Calculated properties

* aluminum in place of iridium at an asymmetric 52.2° Σ75 (3 -4 0)/(2 -11 10) grain boundary in IrAl with the CsCl structure, energetically preferred among the arrangements tried, N_antisite/A = 5.95 nm⁻²: RPBE (remark: not checked against measurements; a lower structure may exist) segregation energy averaged over the antisite atoms (from a substitutional site in bulk IrAl, negative = favourable) -1.78 eV